Calculated properties

| Crystal | Space group | Case | Theory | Remark | Reduction in lattice thermal conductivity at room temperature [%] | Thermal resistivity increment ΔW (300 K) [m K/kW] |
|---|---|---|---|---|---|---|
| 4H-SiC | P63mc | Ag on Si's site, 4H polytype, hexagonal (h) Si site, charge -1, 2 unpaired electrons, no free-carrier scattering, 1e20 defects/cm³, averaged over directions | r²SCAN + T-matrix and Boltzmann transport | this method missed its lab check on dopants that give free carriers; the defect's scattering is probably a little low; leaves out scattering by the defect's spin or reorientation; may not be converged in the phonon mesh; rough, as its electronic state depends on the k-points; the force constants are rough; sensitive to a small gap between the defect's levels | 74 | 6.8 |
| indium nitride | - | B_In center, charge +1, 1 unpaired electron, B relaxed off the site, no free-carrier scattering, 1e20 defects/cm³, averaged over directions | HSE06 (partly with r²SCAN force constants) + T-matrix and Boltzmann transport | the same calculation in r2SCAN missed its lab check on dopants that give free carriers; the defect's scattering is probably a little low; leaves out scattering by the defect's spin or reorientation; from a small supercell, whose images affect the defect strongly | 62 | 12 |
| wurtzite AlN | P63mc | W on Al's site, charge +2, 1 unpaired electron, no free-carrier scattering, 1e20 defects/cm³, averaged over directions | HSE06 (partly with r²SCAN force constants) + T-matrix and Boltzmann transport | the same calculation in r2SCAN missed its lab check on dopants that give free carriers; the defect's scattering is probably a little low; leaves out scattering by the defect's spin or reorientation; from a small supercell, whose images affect the defect strongly; the force constants are rough | 73 | 8.1 |
| indium gallium zinc oxide | R3m | Ag_Ga center, ordered model, neutral, 1e20 defects/cm³, averaged over directions | HSE06 (partly with r²SCAN force constants) + T-matrix and Boltzmann transport | the same calculation in r2SCAN missed its lab check; the real, disordered material conducts heat much less well; probably a little high, from the phonon mesh | 20 | 10 |
| indium arsenide | - | W_In center, charge +1, 2 unpaired electrons, no free-carrier scattering, 1e20 defects/cm³ | HSE06 (partly with r²SCAN force constants) + T-matrix and Boltzmann transport | the same calculation in r2SCAN missed its lab check on dopants that give free carriers; the defect's scattering is probably a little low; leaves out scattering by the defect's spin or reorientation | 27 | 13 |
| gallium antimonide | - | Mg_i center, charge +2, no free-carrier scattering, 1e20 defects/cm³ | PBEsol (partly with r²SCAN force constants) + T-matrix and Boltzmann transport | the same calculation in r2SCAN missed its lab check on dopants that give free carriers; the defect's scattering is probably a little low; the host's gap nearly or wholly closes in this functional | 22 | 9.5 |
| zinc-blende GeSi | F-43m | O on Ge's site, ordered model, charge -1, 1 unpaired electron, O relaxed off the site, like an interstitial beside a vacancy, no free-carrier scattering, 1e20 defects/cm³ | r²SCAN + T-matrix and Boltzmann transport | this method missed its lab check on dopants that give free carriers; leaves out scattering by the defect's spin or reorientation; the real, disordered material conducts heat much less well | 74 | 22 |
| aluminum antimonide | - | Ti_Al center, charge -1, 2 unpaired electrons, no free-carrier scattering, 1e20 defects/cm³ | PBEsol (partly with r²SCAN force constants) + T-matrix and Boltzmann transport | the same calculation in r2SCAN missed its lab check on dopants that give free carriers; the defect's scattering is probably a little low; leaves out scattering by the defect's spin or reorientation | 47 | 21 |